## monolayer MoₓW₁₋ₓSe₂ (x = 0.5) stacked on monolayer MoS₂
r²SCAN+rVV10 with HSE06 band edges results
remark: this method failed a lab check: barrier for holes
barrier height for holes going from MoS₂ to Mo₀.₅W₀.₅Se₂: -0.793 eV